Si at the Σ5 (310)[001] symmetric tilt grain boundary in fcc Al, substituting for Al, 0.99 solute atoms per nm² | DFT (r2SCAN) | d_min(Si-Al) 2.51 Å | grain boundary expansion relative to the clean boundary, measured along the boundary normal -0.05 Å
Si substituting for Sc at the Σ11 (113)[1-10] symmetric tilt grain boundary in L12 Al3Sc, 0.9 solute atoms per nm² | DFT (r2SCAN) | d_min(Si-Al) 2.47 Å | d_min(Si-Sc) 2.73 Å | Bader charge on the silicon solute -2.15 e | grain boundary expansion relative to the clean boundary, measured along the boundary normal -0.06 Å